| Formula | Space group | Functional | Volume [Å³/atom] |
|---|---|---|---|
| orthorhombic H<sub>2</sub>Li<sub>2</sub>SSe | Pma2, No. 28 | r2SCAN+rVV10 | 17 |
| trigonal CsLuO<sub>2</sub> | P-3m1, No. 164 | HSE | 18 |
| hexagonal Cl<sub>3</sub>LiV | P6<sub>3</sub>/mmc, No. 194 | GGA-PBE | 29 |
| TmLuO3 | R-3 | r²SCAN | 14 |
| monoclinic Be<sub>4</sub>O<sub>5</sub>Sr | C2/c, No. 15 | r2SCANh | 10 |
| tetragonal KNi<sub>4</sub>SeTe<sub>2</sub> | P4/mmm, No. 123 | r²SCAN | 20 |
| rhombohedral AgF<sub>6</sub>InK<sub>2</sub> | R-3, No. 148 | r²SCAN | 17 |
| tetragonal BaN<sub>4</sub>SiW | I-4, No. 82 | HSE | 18 |
| tetragonal BaMn<sub>2</sub>N<sub>2</sub> | I4/mmm, No. 139 | HSE | 15 |
| orthorhombic CuF<sub>7</sub>V | Cmcm, No. 63 | r2SCAN+U | 14 |
| cubic La<sub>2</sub>MgO<sub>6</sub>Zr | Fm-3m, No. 225 | r²SCAN | 13 |
| trigonal Na<sub>4</sub>O<sub>3</sub>Rb<sub>2</sub> | P-3m1, No. 164 | r2SCAN+U | 19 |
| orthorhombic Cl<sub>5</sub>LiV<sub>2</sub> | C222<sub>1</sub>, No. 20 | r2SCAN+U+rVV10 | 20 |
| orthorhombic Ge<sub>3</sub>Mg<sub>2</sub>PdSr<sub>4</sub> | Immm, No. 71 | r²SCAN | 27 |
| Cs3Mn2P2H | I4/mmm | r²SCAN | 29 |
| monoclinic NiSc<sub>2</sub>Si | P2<sub>1</sub>/m, No. 11 | GGA-PBE | 18 |